ScSeF (space group Pmmn) | r2SCAN+D3(BJ) | m$_e$* 3.36 m0